First-principles data

ωB97M-V//r²SCAN+rVV10 gives the reaction Zr* + 4 F* + iPrOH(g) → Zr vacancy + ZrF3(OiPr)(g) + HF(g) at a top Zr atom (originally bonded to 6 F; already out on the surface, 6.4 Å from its lattice site) on fluorinated monoclinic ZrO2(-111), with 18.0 F per nm² (in a rebuilt form of the surface, 1.33 nm² cell) (remark: r2SCAN+rVV10 missed its lab check on which materials etch; the surface has many rebuilt forms, and lower ones may exist; the surface is metastable, as it has a lower form) an energy of the overall reaction per atom removed of 2.86 eV.